Simulation summary

Q: What does r²SCAN give for Al replacing Si at the coincidence heterointerface of the tetragonal polymorph of MoSi₂, (110) face, and the Ta-terminated (0001) face of WC-prototype TaN (0.71 nm² of interface per solute atom, surface cell ratio 4:9, relative rotation 0.1°, residual TaN strain 2.8% / 2.5%) (remark: not checked against measurements; an idealized interface, with no sites tried inside the TaN)?
A: The segregation energy from a substitutional site in bulk MoSi2 (negative if bound) (most stable site) is -0.27 eV.

Q: What does r²SCAN give for Sb on Si at the coincident-site interface of tetragonal MoSi₂ (110) and β Si₃N₄ (0001) (substitutional solute on the Si sublattice at 1.0 Å from the interfacial plane, 0.53 nm² per solute, 3:1 supercell matching, rotation 29.9°, in-plane strain in Si₃N₄ of 3.1% and 2.8%) (remark: not checked against measurements; an idealized interface, with no sites tried inside the Si3N4)?
A: The segregation energy from a substitutional site in bulk MoSi2 (negative if bound) is -0.59 eV.

Q: What does PBEsol give for the Cu-for-Mo substitution at the coincidence interface of Ti(0001) on tetragonal MoSi₂(110) (one solute atom per 0.71 nm², with Ti strained 2.8% and 2.5% to fit a 4:9 surface-cell match at 0.1° rotation) (remark: not checked against measurements; an idealized interface, with no sites tried inside the Ti)?
A: The segregation energy from a substitutional site in bulk MoSi2 (negative if bound) (most stable site) is -2.42 eV.

Q: What does r2SCAN+rVV10 give for B on the Si site at the coincidence interface between the (110) face of tetragonal MoSi₂ and two graphene layers (solute on the most compressed Si site, 0.71 nm² per solute atom, 4:13 surface-cell match, 13.9° rotation, graphene strain 2.1% and 1.8%) (remark: not checked against measurements; an idealized interface, with no sites tried inside the graphene)?
A: The segregation energy from a substitutional site in bulk MoSi2 (negative if bound) is 0.02 eV.